Compound  Space group  Case  Functional  E_form [eV atom⁻¹]
cubic NbFeCo4  #216  -  DFT (PBEsol)  -0.10
tetragonal SnGeS4  #82  1 + 1 superlattice  DFT (r2SCAN)  -0.42